We ran PBEsol on LuCu2O4 in No. 88 and found that its near-Fermi-level density of states (DOS, window half-width ≈ 0.4 eV) is 0.402 states/eV per atom, its spin polarisation in the vicinity of the Fermi level is 27.37 % and its highest spin moment of any atom is 0.227 μB.

We ran r2SCAN on the (100) NaLiSeO4 surface in No. 82 (13.2 Å slab) and found that its E_surf is 0.4 J/m2.

When the (010) Hg3STe2 surface in No. 44 (13.4 Å slab) is calculated with LDA, the ionization potential (IP) is 5.1 eV.

We ran r2SCAN on Te substituting for Se in Hf4AlC2Se in P-6m2 (1 in 4) and found that its near-Fermi-level density of states (DOS, window half-width ≈ 0.4 eV) is 0.228 states/eV per atom.